Calculations on magnesium lanthanum tantalum selenide (Mg₂LaTaSe₆) [#148] with GGA-PBEsol (remark: doubtful) yield an electron effective mass of 0.41 m_e.

Calculations on titanium tantalum niobium nitride (TiTaNb₄N₆) [#187] with r²SCAN yield a volume of 10 Å³/atom.

Calculations on yttrium molybdenum nitride (YMoN₃) [#63] with r²SCAN (remark: doubtful) yield a hole mass (harmonic mean over directions) of 0.756 m_e.

With r²SCAN, we obtain for BaS3 [Aea2] (+2.4% uniaxial strain along [010], other dimensions held) a static dielectric constant of 9.

Calculations on NiCuTe [F-43m] (-3% biaxial strain in the (001) plane) with HISS+SOC yield a volume of 16 Å³/atom.

Calculations on VNb₂CN₂ [#139] with GGA-PBEsol yield a volume of 10 Å³/atom.

With GGA-PBEsol, we obtain for ordered Mg₀.₅Zn₀.₅SiP₂ [#82] a volume of 20 Å³/atom.

With r²SCAN, we obtain for HfTi3N4 [Pm-3m] a resistivity at 300 K of 22 μΩ cm.